formula & space group & case & functional & Ir quadrupole splitting [mm/s] & principal component of the electric field gradient at the iridium site [×10²¹ V/m²] & η$_{Q}$(Ir) \\
\hline
IrAgK$_{2}$Cl$_{6}$ & R-3 & Mössbauer signal from 193Ir nuclei & r²SCAN+rVV10 & -0.23 & -1.52 & 0.00 \\